Simulation summary

1. FeCu₃ (P4/mmm): r2SCAN N(EF) 0.45 per eV per atom
2. Ce₂SiCl₂ (R3̄m): r2SCAN+rVV10 distance between the nearest cerium and chlorine atoms 2.92 Å, distance between the nearest cerium and silicon atoms 3.00 Å